isolated H⁰–Cl⁰ atom pair, lowest electronic state found, unrestricted calculation
functional: scalar-relativistic r2SCAN
excess of α over β electrons at an interatomic distance of 0.05 Å: 0.00
excess of α over β electrons at an interatomic distance of 0.07 Å: 0.00
excess of α over β electrons at an interatomic distance of 0.1 Å: 0.00
excess of α over β electrons at an interatomic distance of 0.125 Å: 0.00
excess of α over β electrons at an interatomic distance of 0.15 Å: 0.00
excess of α over β electrons at an interatomic distance of 0.2 Å: 0.00

fcc Ir, chromium at a substitutional site
functional: RPBE
remark: the same calculation in PBEsol missed its lab check
elastic dipole P, with Pij = P δij (positive for expansion of the host): -4.5 eV

the gas-phase reaction Ru(dmbd)(CO)3 → Ru(CO)3 + dmbd, dmbd: 2,3-dimethylbutadiene
functional: CCSD(T)//PBE0-D3(BJ)
remark: not checked against measurements
BDE at 298 K: 289.2 kJ/mol

rupture of the Ti–N bond of Ti(OH)3-NHTi(OH)3 (a molecular model of the oxidised surface of titanium nitride) by the OH⁻ anion in water, 3 more waters included explicitly, 1 mol dm⁻³ etchant, proceeds by hydrolysis
functional: ωB97M-V/SMD//B3LYP-D4
remark: this method missed its lab check; the change with temperature is unreliable; the metal has fewer neighbors than in many solids, so may react far more easily than its film; the metal may hold too few waters; ωB97M-V's barriers on metals are below measured ones; forms with a further bridge, which can be much lower, were left out
maximum Gibbs energy rise from the reactants or any minimum to a later transition state at 80 °C: 13.6 kJ/mol
decadic logarithm of the Eyring–Polanyi rate per bond in s⁻¹ at 80 °C with etchant at 1 mol dm⁻³: 10.9

CoSi2 growth on the Si-terminated CoSi2(111) surface by thermal ALD with sequential pulses of Co(iPr-MeAMD)2 and then Si3H8, doses: 10 Pa for 2 s then 100 Pa for 10 s, with 5 s purges, iPr-amd: N,N'-diisopropylacetamidinate
functional: a mean-field microkinetic model on rev-vdW-DF2 (worse than guessing on published processes)
remark: this model missed its lab check; growth from the precursor alone may be false; the precursor already loosens a ligand as it lands; the model has no sink for the precursor's carbon, so any that stays limits growth; saturation is unsure, as dense layers rebuild the surface; self-limited growth, with solid C favoured; the amount may depend on the film's assumed reach; growth that counts as self-limited may still rise with the dose
net GPC (Co, 400 °C): 12 atoms/nm²
net GPC (Si, 400 °C): 25 atoms/nm²

gas-phase dissociation SiEt3Cl → SiEt2Cl + C2H5
functional: B2GP-PLYP-D3(BJ)//ωB97X-D3(BJ)
remark: not checked against measurements
bond dissociation energy D_0: 3.71 eV

LuPtSi in #62, relaxed using the r2SCAN functional, b the shortest axis and c the longest
functional: LAK + Boltzmann transport with a constant relaxation time
remark: the same calculation in r2SCAN missed its lab check on Hall coefficients for a constant mean free path; so anisotropic that a polycrystal's value can lie far from the mean
ordinary Hall coefficient for B ∥ a and ωcτ ≪ 1 at 295 K (RH < 0 for electrons): 6.12 ×10⁻¹⁰ m³/C
ordinary RH at 295 K (H ∥ b, low-field limit, negative if electron-like): 1.04 ×10⁻¹⁰ m³/C
low-field ordinary Hall coefficient RH at 295 K for B ∥ c: 3.32 ×10⁻¹⁰ m³/C
ordinary ⟨RH⟩ (295 K, B → 0, orientation average): 3.49 ×10⁻¹⁰ m³/C

(0001) face of beta-Si3N4 carrying 6.0 NH2 sites and 6.0 NH sites per nm², band of the bend of NH bonded to two Si (the highest in wavenumber of 4 such; one mode per cell) at the reacting site after the step N-H* + Si(nPr)Cl3 → N-Si(nPr)Cl2* + HCl, A_cell = 1.5 nm²
functional: DFT (PBEsol)
remark: not checked against measurements; the product may have lower forms
infrared intensity per cell for polarization perpendicular to the surface: 89 km/mol

Pca2_1 Hf0.5Zr0.5O2:Ca with 3.12% Ca on the cation sublattice and 1.56% compensating plus 1.56% uncompensated V_O on the O sublattice, stress-free, single Zr16Hf15CaO62 special quasirandom structure, collective polarization reversal through the Pbcm intermediate with oxygen crossing the cation planes
functional: r2SCAN meta-GGA
remark: not checked against measurements
ΔEsw (switching barrier): 161.1 meV per formula unit
energy of the switched state referenced to the as-built state, dopants staying on the same sites: 8.9 meV per formula unit
½ΔP on switching, c-axis component: 67.7 μC cm⁻²

gas-phase reaction AsH2(OtBu) → AsH + tBuOH
functional: CCSD(T)//PBE0-D3(BJ)
remark: not checked against measurements; the products need a change of spin
enthalpy of activation at 298 K (one step): 200.2 kJ/mol

SiHI3 adsorbed on Si-terminated C49-TiSi2(021) (axes a < c < b)
functional: r2SCAN+rVV10//rev-vdW-DF2
remark: the same calculation in rev-vdW-DF2 missed its lab check on binding energies
free energy of adsorption with harmonic vibrational contributions at 200 °C and 10 Pa: 0.77 eV
free energy of adsorption with harmonic vibrational contributions at 300 °C and 10 Pa: 1.03 eV
free energy of adsorption with harmonic vibrational contributions at 400 °C and 10 Pa: 1.29 eV

c-In2O3, indium vacancy next to titanium incorporated on the indium sublattice, charge -1, spin 1/2, on the In site with 6 O at a mean 2.18 Å and the In site with 6 O at a mean 2.19 Å, about C1 symmetry, nucleus: In with 6 O at 2.16 to 2.20 Å, 2.2 Å from the atom with the most spin
functional: HSE06 hybrid DFT
remark: this charge is never the stable one; the isotropic part lacks core polarization
isotropic part of the ¹¹⁵In hyperfine interaction: -160 MHz
b(¹¹⁵In) (A∥ = a + 2b): -0.72 MHz